($\bar{1}$11)-oriented monoclinic HfO$_{2}$ after surface hydroxylation (2.3 × 10¹⁴ terminal and 2.3 × 10¹⁴ bridging OH groups/cm²), surface Hf atom (bonded to 6 O, and to N of the adsorbate; 1.8 Å below the adsorbate-free surface's top heavy atom; one of 2 alike) beside the adsorbed product of the step O-H* + HfCp(NMe2)3 → O-Hf(NMe2)3* + CpH, areal coverage of 0.76 per square nanometer by r2SCAN+rVV10 (remark: the product may have lower forms) -> shortest Hf–O bond length 2.09 Å, longest Hf–O bond length 2.28 Å, distance from surface Hf to the bonded N atom of the adsorbate 2.35 Å